1. α-cristobalite SiO2(101) with 4.9 single silanols per nm², band of the O-H stretch of weakly hydrogen-bonded OH bonded to Si (3 modes per cell) at the reacting site after the step O-SiMe3* + Al2Me6 → O-Al2Me5* + SiMe4 (earlier: SiMe3(NMe2) binds at O-H and loses NMe2 as HNMe2), 1.6 nm² cell: r2SCAN+rVV10 (remark: such values missed their lab check in r2SCAN+rVV10; the product may have lower forms; rough for a hydrogen-bonded group) Morse-corrected vibrational frequency 3522 cm^-1
2. amorphous Si3N4 at surface coverages of 4.3 nm⁻² for NH2 and 4.3 nm⁻² for NH, band of the antisymmetric N-H stretch of weakly hydrogen-bonded NH2 bonded to Si (one mode per cell) at the reacting site after the step N-H* + HfCl4 → N-HfCl3* + HCl, 1.2 nm² per periodic cell: r2SCAN+rVV10 (remark: such values missed their lab check in r2SCAN+rVV10; one small patch, and a learned potential made the glass; the product may have lower forms; rough for a hydrogen-bonded group) Morse-corrected vibrational frequency 3414 cm^-1